At the r²SCAN+rVV10 level, RhAsS (P213) shows a shear modulus of 104 GPa and a Young's modulus of 258 GPa.
At the r²SCAN+rVV10 level, hexagonal AsP<sub>2</sub>Ru<sub>3</sub>Ti<sub>3</sub> (P-6) shows a shear modulus of 108 GPa and a Young's modulus of 281 GPa.
At the r²SCAN+rVV10 level, rhombohedral HfMg<sub>2</sub>N<sub>2</sub> (R-3m) shows a shear modulus of 77 GPa and a Young's modulus of 193 GPa.
At the r²SCAN+rVV10 level, tetragonal As<sub>4</sub>S<sub>8</sub>Si (I-4) shows a shear modulus of 8 GPa and a Young's modulus of 20 GPa.
According to DFT-r2SCAN, Lu2W3O12 (R-3c) has a shear modulus of 18 GPa and a Young's modulus of 47 GPa.
At the DFT-r2SCAN level, orthorhombic AlBeO<sub>6</sub>ScTi (P2<sub>1</sub>2<sub>1</sub>2<sub>1</sub>) shows a shear modulus of 112 GPa and a Young's modulus of 285 GPa.
According to DFT-r2SCAN, trigonal HMo<sub>4</sub>N<sub>2</sub> (P-3m1) has a shear modulus of 151 GPa and a Young's modulus of 392 GPa.
At the DFT-r2SCAN level, tetragonal Ac<sub>2</sub>Hf<sub>2</sub>O<sub>5</sub>S<sub>2</sub> (I4/mmm) shows a shear modulus of 56 GPa and a Young's modulus of 145 GPa.
At the DFT-PBEsol level, Na2PdS2 (Cmc21) shows a shear modulus of 16 GPa and a Young's modulus of 43 GPa.
According to r²SCAN+rVV10, orthorhombic AgHgInS<sub>3</sub> (C222<sub>1</sub>) has a shear modulus of 14 GPa and a Young's modulus of 38 GPa.
According to r²SCAN+D4, beta-Bi<sub>2</sub>Rh has a shear modulus of 20 GPa and a Young's modulus of 52 GPa.
According to r²SCAN+rVV10, SnSbSe3 (R3m) has a shear modulus of 12 GPa and a Young's modulus of 33 GPa.
According to DFT-PBEsol, cubic IrSc<sub>2</sub>Zn (Fm-3m) has a shear modulus of 48 GPa and a Young's modulus of 129 GPa.
According to DFT-r2SCAN, orthorhombic FNZn<sub>2</sub> (Pna2<sub>1</sub>) has a shear modulus of 18 GPa and a Young's modulus of 47 GPa.
At the DFT-r2SCAN level, full-Heusler MnPbRh<sub>2</sub> shows a shear modulus of 51 GPa and a Young's modulus of 140 GPa.
At the r²SCAN+U level, monoclinic Ni<sub>5</sub>O<sub>8</sub> (C2/m) shows a shear modulus of 63 GPa and a Young's modulus of 160 GPa.
According to DFT-r2SCAN, ZrNb7 (R-3m) has a shear modulus of 12 GPa and a Young's modulus of 34 GPa.
According to DFT-r2SCAN, trigonal Bi<sub>2</sub>Sb<sub>2</sub>Sn (P-3m1) has a shear modulus of 19 GPa and a Young's modulus of 47 GPa.
At the r²SCAN+rVV10 level, tetragonal AgAlCuLiSe<sub>4</sub> (I-4) shows a shear modulus of 7 GPa and a Young's modulus of 20 GPa.
According to DFT-r2SCAN, BaTiHO2 (P4/mmm) has a shear modulus of 82 GPa and a Young's modulus of 203 GPa.
At the DFT-r2SCAN level, cubic GaSiV<sub>6</sub> (Pm-3) shows a shear modulus of 76 GPa and a Young's modulus of 202 GPa.
According to DFT-PBEsol, Nb4BAs3 (P63/mmc) has a shear modulus of 121 GPa and a Young's modulus of 299 GPa.
According to DFT-r2SCAN, orthorhombic Ga<sub>2</sub>Ge<sub>2</sub>O<sub>8</sub>Zn (Cmce) has a shear modulus of 80 GPa and a Young's modulus of 208 GPa.
At the DFT-r2SCAN level, SrNiH3 (Cmcm) shows a shear modulus of 29 GPa and a Young's modulus of 74 GPa.
According to DFT-r2SCAN, monoclinic AuInSb<sub>8</sub>Zn<sub>2</sub> (P2<sub>1</sub>) has a shear modulus of 21 GPa and a Young's modulus of 55 GPa.
According to DFT-r2SCAN, CsAu4Ga4 (I4/m) has a shear modulus of 30 GPa and a Young's modulus of 79 GPa.
At the r²SCAN+U level, orthorhombic Fe<sub>2</sub>O<sub>3</sub> (Cmc2<sub>1</sub>) shows a shear modulus of 22 GPa and a Young's modulus of 60 GPa. As measured, Fe2O3 (hematite, R-3c) has a Young's modulus of 275 GPa. As measured, Fe2O3 (α-Al2O3 type (trigonal), R-3c) has a shear modulus of 91.04 GPa (polycrystal, 298 K, resonance).
At the r²SCAN+rVV10 level, tetragonal As<sub>8</sub>Cd<sub>4</sub>Ge<sub>2</sub>SiSn (P-4) shows a shear modulus of 30 GPa and a Young's modulus of 77 GPa.
At the DFT-r2SCAN level, orthorhombic Ca<sub>3</sub>IrN<sub>3</sub> (Cmcm) shows a shear modulus of 57 GPa and a Young's modulus of 143 GPa.
At the DFT-r2SCAN level, orthorhombic O<sub>6</sub>SrTa<sub>3</sub> (Immm) shows a shear modulus of 111 GPa and a Young's modulus of 279 GPa.
At the r²SCAN+rVV10 level, cubic Li<sub>2</sub>PdSn (F-43m) shows a shear modulus of 32 GPa and a Young's modulus of 84 GPa.
At the DFT-r2SCAN level, Sc2Ti3O9 (Cmcm) shows a shear modulus of 67 GPa and a Young's modulus of 179 GPa.